| formula | symmetry | functional | remark | ΔH_mix relative to BaRuO4 (I41/a) and MgRuO4 (I41/a) [meV atom⁻¹] |
|---|---|---|---|---|
| BaMgRu2O8 | I-4 | HSE06 hybrid DFT | doubtful: it includes the strain energy of another functional's geometry | 116.2 |